Calculated properties

| Compound | Symmetry | System | Functional | Remark | Result |
|---|---|---|---|---|---|
| Ti5TaRu6 intermetallic | Immm | (001) facet, t_film = 13.0 Å | DFT-PBEsol | - | density of states within about 0.2 eV of the Fermi energy 0.636 states/eV per atom |
| Hf4O | Pm-3m | Zr substituting for Hf (14-fold site), 1 in 32 | DFT-PBEsol | - | density of states within about 0.4 eV of the Fermi energy 0.740 states/eV per atom |
| CrGeO4 | I41md | - | HSE03 | - | magnetic moment 0.3 Bohr magnetons per atom |
| barium titanate (BaTiO3) | C222_1 | lutetium replacing barium (Lu_{Ba}) (site 1 of 2), site fraction 1/6 | r2SCAN+D3(BJ)-ATM | doubtful: the moment doesn't fit the electron count, so bands are partly filled on this k-mesh | net spin magnetic moment per cell 0.889 Bohr magnetons; maximum atom-resolved spin moment 0.180 Bohr magnetons |
| hafnium niobium germanide (HfNb2Ge) | Cmcm | - | PET-OMat-S (machine-learned potential) | - | minimum optical phonon frequency ω_min at the Γ point (imaginary modes negative) 63.13 cm^-1 |
| TiIrAu intermetallic | C2/m | - | DFT-PBEsol | - | E_form -0.6 eV/atom |
| Mg2Hf2Ti | I4/mmm | - | r2SCAN+SOC | - | density of states within about 0.4 eV of the Fermi energy 0.720 states/eV per atom |
| Ca6Sn2O | P-3m1 | (10-10) surface, 11.9 Å film | r2SCAN+D3(BJ)-ATM | - | CBM depth below vacuum 3.3 eV |
| HfTiN2 | I41/amd | (001) surface, 8.7 Å film | DFT-PBEsol | - | surface energy σ 1.6 J m-2 |
| hafnium platinum silicide (HfPtSi2) | Pmn2_1 | (010) facet, t_film = 11.4 Å | DFT (r2SCAN) | - | surface energy σ 1.8 J m-2 |
| epsilon-dititanium nitride | P4_2/mnm | indium replacing titanium (In_{Ti}), site fraction 1/16 | hybrid DFT (HSE06) | - | substitutional energy 4.1 eV |
| tantalum boride (Ta3B2) | P4/mbm | cadmium replacing tantalum (Cd_{Ta}) (6-fold site), site fraction 1/24 | DFT-PBEsol | - | substitutional energy 4.7 eV |
| PtCu5Zn6 intermetallic | Immm | (001) facet, t_film = 5.7 Å | DFT (r2SCAN) | - | density of states within about 0.2 eV of the Fermi energy 0.367 states/eV per atom |
| ordered Hf0.5Ti0.5Cr3C2N2 | P-1 | - | DFT-PBEsol | doubtful: it relaxed to a cell whose proportions differ from the given one's by over 8% | E_form -0.5 eV/atom |
| Sr3Ir2Ga4 intermetallic | C2/m | barium replacing strontium (Ba_{Sr}) (15-fold site), site fraction 1/12 | hybrid DFT (HSE06) | - | density of states within about 0.4 eV of the Fermi energy 0.492 states/eV per atom |
| ordered BeHg0.5Zn0.5Te2 | P3m1 | bismuth replacing tellurium (Bi_{Te}) (next to 1 Be and 3 Zn), site fraction 1/16 | DFT-PBEsol | - | substitutional energy 1.6 eV |
| cesium thallium telluride (CsTlTe) | P3m1 | mercury replacing thallium (Hg_{Tl}), site fraction 1/9 | evGW0@r2SCAN | doubtful | calculated largest spacing between adjacent energy levels near the Fermi level 1.122 eV |
| Zr5Ru intermetallic | C2/m | (100) facet, t_film = 5.1 Å | DFT-PBEsol | - | electron work function 3.6 eV |
| C3Ca3Te | P-6m2 | - | MGGAC | - | median optical transition energy 5.696 eV |
| HfGe2BiO8 | - | (100) film, about 10 Å thick, with S for the outermost O | DFT (r2SCAN) | doubtful | density of states within about 0.2 eV of the Fermi energy 0.257 states/eV per atom |
| tantalum nickel phosphide (TaNi2P2) | P-3m1 | (11-20) facet, t_film = 14.6 Å | optB86b-vdW | - | electron work function 4.9 eV |
| Nb3Ru4Ga intermetallic | R-3m | palladium replacing ruthenium (Pd_{Ru}) (next to 3 Ga, 5 Nb and 6 Ru), x_Pd = 6.25% | DFT-PBEsol | - | density of states within about 0.4 eV of the Fermi energy 0.699 states/eV per atom |
| Au2Zn3 intermetallic | Fdd2 | (010) facet, t_film = 13.2 Å | DFT (r2SCAN) | - | surface energy σ 1.0 J m-2 |
| Ni3Zn4 intermetallic | P6_3/m | aluminum replacing zinc (Al_{Zn}) (next to 9 Ni and 3 Zn), site fraction 1/16 | hybrid DFT (HSE06) | - | density of states within about 0.4 eV of the Fermi energy 0.306 states/eV per atom |
| scandium chromium telluride (ScCr2Te4) | C2/m | - | DFT (r2SCAN) | - | magnetic moment 1.0 Bohr magnetons per atom |
| GaIn2P2Sb | C2/m | - | DFT (r2SCAN) | - | a-axis length 6.759 Å; unit-cell edge length b 12.31 Å; c 3.799 Å; ρ 6.158 g cm⁻³; average nearest-neighbour interatomic distance 2.692 Å; average distance between Sb and its 6 nearest neighbours 2.965 Å |
| barium silver arsenide (Ba2Ag6As5) | I4/mmm | (101) facet, t_film = 8.9 Å | DFT (r2SCAN) | - | electron work function 4.1 eV |
| Zr2PdZn2 intermetallic | P4/mbm | (100) facet, t_film = 10.0 Å | vdW-DF-C09 | - | electron work function 3.0 eV |
| Ga6SeTe5 | Cm | nanosheet, 2 ML | HSEsol | doubtful | CBM depth below vacuum 3.5 eV |
| Ba2N | R-3m | (10-11) surface, 6.7 Å film | DFT (r2SCAN) | - | average nearest-neighbour interatomic distance 2.575 Å; slab thickness between the outermost nuclei 4.765 Å; shortest interatomic contact 2.566 Å |
| sodium beryllium sulfide (Na2BeS2) | C2/c | phosphorus replacing sulfur (P_{S}), site fraction 1/12 | EV93 | - | net spin magnetic moment per cell 1.006 Bohr magnetons; maximum atom-resolved spin moment 0.325 Bohr magnetons |
| EuGa2Al2 intermetallic | I4/mmm | neutral aluminum vacancy (V_{Al}), 25-atom cell, chemical potentials of the pure elements | hybrid DFT (HSE06) | doubtful: it includes the strain energy of another functional's geometry | E_f 0.8 eV |